Calculated properties

Boltzmann equation in r²SCAN predicts that Mn3GeO8 (Pmmm, no. 47) (remark: without scattering by spins) has a ratio of largest to smallest principal lattice thermal conductivity at room temperature from the phonon Boltzmann equation at the r²SCAN level of 2.13, a lowest directional κ_L at room temperature (r2SCAN, phonon BTE) of 30.75 W/(m K) and an average lattice thermal conductivity at room temperature (r2SCAN) of 43.4 W/(m K).
Boltzmann equation in r²SCAN+rVV10 gives VMg3S4 (P63/mmc, no. 194) (remark: without scattering by spins) a ratio of largest to smallest principal lattice thermal conductivity at room temperature from the phonon Boltzmann equation at the r²SCAN level of 1.46, a lowest directional κ_L at room temperature (r2SCAN, phonon BTE) of 6.82 W/(m K) and a mean phonon thermal conductivity κ_ph at room temperature calculated using r2SCAN with van der Waals corrections of 7.9 W/(m K).
Boltzmann equation in r²SCAN predicts that MgEuSr2Si2O8 (P-1, no. 2) (remark: without scattering by spins) has a ratio of largest to smallest principal lattice thermal conductivity at room temperature from the phonon Boltzmann equation at the r²SCAN level of 1.31, a lowest directional κ_L at room temperature (r2SCAN, phonon BTE) of 1.52 W/(m K) and an average lattice thermal conductivity at room temperature (r2SCAN) of 1.8 W/(m K).
Boltzmann equation in r²SCAN predicts that VSe (P63/mmc, no. 194) (remark: without scattering by spins) has a ratio of largest to smallest principal lattice thermal conductivity at room temperature from the phonon Boltzmann equation at the r²SCAN level of 1.56, a lowest directional κ_L at room temperature (r2SCAN, phonon BTE) of 15.30 W/(m K) and a lattice thermal conductivity (κ_xx + κ_yy + κ_zz)/3 at room temperature (r2SCAN, BTE) of 18.17 W/(m K).